bare Cu(111) versus methylated amorphous SiO2 (a model of SiOCH), with 2.8 Si-CH3 and 1.4 OH per nm², initial uptake of bis(ethylcyclopentadienyl)ruthenium after the inhibitor methanethiol (100 Pa; a full layer wherever it stays), precursor at 10 Pa; transition-state theory on optB88-vdW//r2SCAN+rVV10 (no better than guessing on published processes) (remark: r2SCAN+rVV10 missed its lab check on sticking probabilities; first steps on ideal surfaces, not a film's selectivity; one patch of a glass that a learned potential made; the limits are for a further step that takes 1 s or no time; the slab may have a lower form; this approach missed its lab check on selectivity); log10 uptake-rate ratio, Cu(111) over SiOCH, at 150 °C (lower bound) -3.1; maximum log10 ratio of uptake rates, Cu(111) over SiOCH, at 150 °C (upper bound) 2.2